First-principles data

At the r²SCAN+rVV10 level, a neutral interstitial lithium atom in Al2Ti2GeO9 (space group C2/m) (relative to the pure elements, supercell of 56 atoms) (remark: doubtful: the cell isn't fully relaxed) shows an energy of formation of -1.5 eV. According to r²SCAN+D4, a (100) slab of CsNaTe (space group P4/nmm) (slab thickness = 13.1 Å) has an electron affinity (EA) of 1.7 eV. At the PBEsol level, a (10-11) slab of Hf6Zn7 (space group R-3m) (slab thickness = 4.4 Å) shows a surface energy per unit area of 1.9 J/m^2. At the optB88-vdW level, substitutional gold on the zinc site (next to 8 Mg and 4 Zn) in Mg5Zn3 (space group C2/m) (site fraction 1/12) (remark: doubtful) shows a near-Fermi-level density of states (DOS, window half-width ≈ 0.4 eV) of 0.301 states/eV per atom.